Simulation summary

compound & system & method & remark & result \\
\hline
(0001) face of ruthenium with 0.25 monolayer of atomic oxygen in a (2×2) superstructure on threefold hcp sites & reaction Ti(NMe2)4 → Ti(NMe2)3* + NMe2* (dissociative adsorption), surface supercell of 1.01 nm² & rev-vdW-DF2//r2SCAN+rVV10 & not checked against measurements; other bonds change too & reaction energy from separated reactants to product -2.11 eV \\
polar orthorhombic (Pca21) Hf0.5Zr0.5O2 with La on 6.25% of the cation sites and compensating vacancies on 1.56% of the O sites & (111) film at -1% biaxial strain, one quasi-random Hf15Zr15La2O63 cell, lowest unconstrained path found for polarization reversal in 32 formula units & r2SCAN+rVV10 & - & V/N$_{cation}$ at the transition state 33.56 Å^3; theoretical band-gap energy (at the transition state) 4.12 eV \\
bare monoclinic HfO$_2$($\bar{1}$11) substrate & ordered monolayer of the amine C4H11N (R-NH2 → RNH2*, R = butyl) & rev-vdW-DF2 & not checked against measurements; a small difference, which magnifies errors & ΔE$_{rxn}$ per additional molecule for a coverage change from 2.29 to 4.58 nm⁻² (exothermic if negative) -1.0 eV \\
one Mn adatom on pristine θ-TaN(0001) with Ta termination & - & transition-state theory on rev-vdW-DF2 & the same calculation in r2SCAN+rVV10 missed its lab check on barriers; only a scale, as the barrier is under 3 kT & single-path hopping rate in the most favorable direction at 25 °C 1.2e+11 s⁻¹; single-path hopping rate in the most favorable direction at 100 °C 1.7e+11 s⁻¹; single-path hopping rate in the most favorable direction at 250 °C 2.4e+11 s⁻¹; single-path hopping rate in the most favorable direction at 400 °C 3e+11 s⁻¹ \\
bare Cu(111) & MoO2Br2 adsorbed, 0.88 nm² cell & r2SCAN+rVV10 & - & shortest distance from the molecule's Mo to the surface's Cu 2.64 angstrom; shortest distance from the molecule's O to the surface's Cu 2.05 angstrom; shortest distance from the molecule's Br to the surface's Cu 2.60 angstrom; maximum Mo-Br bond elongation upon adsorption 15 %; net QTAIM (Bader) charge of the adsorbed species -0.71 e \\
Zr at the Cu(111)/TaN(0001) coincidence interface with N-terminated WC-type TaN & A = 0.66 nm² per solute, coincidence lattice of 4:3 surface meshes, azimuthal rotation 30°, TaN strained by -0.6% and -0.6% & RPBE & not checked against measurements; an idealized interface, with no sites tried inside the TaN; the two sides sheared, so it depends on the coverage & min E$_{seg}$ vs. substitutional solute in bulk Cu (E$_{seg}$ < 0: segregation favored) -3.10 eV \\
amorphous In-Ga-Zn oxide (In:Ga:Zn = 10:1:1) & O atom (bonded to 4 In; 3.07 Å from the defect) at interstitial H (charge -1; as H on metal; nearest metals In at 1.9 Å, In at 2.2 Å, In at 2.5 Å, In at 3.4 Å and In at 3.6 Å) & LAK on r2SCAN geometries & such values missed their lab check; a learned potential made the glass; usually not the lowest form at this charge; includes a lasting rearrangement of the glass; the sign means little, as η is near 1 & ¹⁷O C_Q 1.89 MHz \\
a-InGaZnO$_4$ obtained at a quenching rate of 3 K ps⁻¹ & Zn atom (neighbours O at 2.02, 2.06, 2.07 and 2.12 Å; H at 1.72 Å; nearest metal Zn at 2.82 Å; 1.72 Å from the defect) at an O vacancy holding one H (charge +1; as H on metal; the missing O was bonded to 2 Ga and 1 Zn; nearest metals Ga at 1.8 Å, Ga at 2.0 Å, Zn at 2.7 Å, Zn at 2.9 Å and Zn at 3.2 Å) & r²SCAN & such values missed their lab check; a learned potential made the glass & ⁶⁷Zn quadrupolar coupling constant C_Q 17.3 MHz; asymmetry parameter η of the electric field gradient tensor 0.23 \\